With binary-encounter-Bethe (BEB) theory on G0W0 levels//ωB97X-D3(BJ), we obtain for gaseous Mo(NtBu)Cl (name: (tert-butylimido)chloromolybdenum) (remark: not checked against measurements) a σ_ion (total, electron impact, 10 eV) of 0.358 Å², a σ_ion (total, electron impact, 12 eV) of 1.37 Å², a σ_ion (total, electron impact, 15 eV) of 4.15 Å², a σ_ion (total, electron impact, 20 eV) of 9.41 Å², a σ_ion (total, electron impact, 30 eV) of 16.5 Å² and a σ_ion (total, electron impact, 50 eV) of 21.9 Å².
Calculations on gaseous ZrO2 (name: zirconium dioxide) with binary-encounter-Bethe (BEB) theory on G0W0 levels//ωB97X-D3(BJ) (remark: not checked against measurements) yield a σ_ion (total, electron impact, 10 eV) of 0.0971 Å², a σ_ion (total, electron impact, 12 eV) of 0.826 Å², a σ_ion (total, electron impact, 15 eV) of 2.31 Å², a σ_ion (total, electron impact, 20 eV) of 4.26 Å², a σ_ion (total, electron impact, 30 eV) of 6.62 Å² and a σ_ion (total, electron impact, 50 eV) of 8.65 Å².
With binary-encounter-Bethe (BEB) theory on Hartree-Fock orbitals with an ωB97M-V threshold, we obtain for gaseous Sb(tBu)Cl2 (name: (tert-butyl)dichloroantimony) (remark: not checked against measurements) a σ_ion (total, electron impact, 10 eV) of 0.210 Å², a σ_ion (total, electron impact, 12 eV) of 0.677 Å², a σ_ion (total, electron impact, 15 eV) of 2.68 Å², a σ_ion (total, electron impact, 20 eV) of 7.46 Å², a σ_ion (total, electron impact, 30 eV) of 14.2 Å² and a σ_ion (total, electron impact, 50 eV) of 19.6 Å².
With binary-encounter-Bethe (BEB) theory on Hartree-Fock orbitals with an ωB97M-V threshold, we obtain for gaseous RhI4 (name: rhodium tetraiodide) (remark: not checked against measurements; its ionization threshold is unsure) a σ_ion (total, electron impact, 10 eV) of 0.236 Å².
With binary-encounter-Bethe (BEB) theory on G0W0 levels//ωB97X-D3(BJ), we obtain for gaseous GaI3 (name: gallium triiodide) (remark: not checked against measurements) a σ_ion (total, electron impact, 10 eV) of 0.0326 Å², a σ_ion (total, electron impact, 12 eV) of 2.02 Å², a σ_ion (total, electron impact, 15 eV) of 5.84 Å², a σ_ion (total, electron impact, 20 eV) of 10.7 Å², a σ_ion (total, electron impact, 30 eV) of 16.1 Å² and a σ_ion (total, electron impact, 50 eV) of 19.0 Å².
With binary-encounter-Bethe (BEB) theory on G0W0 levels//ωB97X-D3(BJ), we obtain for gaseous Si(NEtMe)(OMe)3 (name: (ethylmethylamino)trimethoxysilane) (remark: not checked against measurements) a σ_ion (total, electron impact, 10 eV) of 0.199 Å², a σ_ion (total, electron impact, 12 eV) of 0.802 Å², a σ_ion (total, electron impact, 15 eV) of 3.11 Å², a σ_ion (total, electron impact, 20 eV) of 9.06 Å², a σ_ion (total, electron impact, 30 eV) of 18.3 Å² and a σ_ion (total, electron impact, 50 eV) of 26.3 Å².
With binary-encounter-Bethe (BEB) theory on Hartree-Fock orbitals with an ωB97M-V threshold, we obtain for gaseous TeH(NHtBu) (name: (tert-butylamido)hydridotellurium) (remark: not checked against measurements) a σ_ion (total, electron impact, 10 eV) of 0.582 Å², a σ_ion (total, electron impact, 12 eV) of 1.45 Å², a σ_ion (total, electron impact, 15 eV) of 3.30 Å², a σ_ion (total, electron impact, 20 eV) of 7.28 Å², a σ_ion (total, electron impact, 30 eV) of 12.9 Å² and a σ_ion (total, electron impact, 50 eV) of 17.3 Å².
With binary-encounter-Bethe (BEB) theory on G0W0 levels//ωB97X-D3(BJ), we obtain for gaseous HNMe2 (name: dimethylamine) (remark: not checked against measurements) a σ_ion (total, electron impact, 10 eV) of 0.114 Å², a σ_ion (total, electron impact, 12 eV) of 0.389 Å², a σ_ion (total, electron impact, 15 eV) of 1.04 Å², a σ_ion (total, electron impact, 20 eV) of 2.94 Å², a σ_ion (total, electron impact, 30 eV) of 5.84 Å² and a σ_ion (total, electron impact, 50 eV) of 8.30 Å².
Calculations on gaseous CBr3I (name: tribromoiodomethane) with binary-encounter-Bethe (BEB) theory on G0W0 levels//ωB97X-D3(BJ) (remark: not checked against measurements) yield a σ_ion (total, electron impact, 10 eV) of 0.0404 Å², a σ_ion (total, electron impact, 12 eV) of 1.49 Å², a σ_ion (total, electron impact, 15 eV) of 4.91 Å², a σ_ion (total, electron impact, 20 eV) of 10.0 Å², a σ_ion (total, electron impact, 30 eV) of 16.0 Å² and a σ_ion (total, electron impact, 50 eV) of 19.9 Å².